Computed values

| Formula | Symmetry | System | Method | Remark | Result |
|---|---|---|---|---|---|
| Pd5NiCo2 | P2/m | - | MACE-MPA-0 (machine-learned potential) | - | formation energy 0.1 eV per atom |
| TlHgKTe(110) slab | F-43m | 11.3 Å slab | TASK | doubtful: the cells may differ in a second way, such as a distortion that only some of them made, so their differences needn't come from the stated change | ionization energy 3.7 eV |
| Pd7Ge | Fm-3m | - | vdW-DF2 | - | density of states within about 0.4 eV of the Fermi level 1.298 states/eV per atom |
| ordered Ta7Si0.5Ge0.5 | Cmmm | - | r2SCAN | - | mean distance from Si to its 8 nearest neighbours 2.833 Å |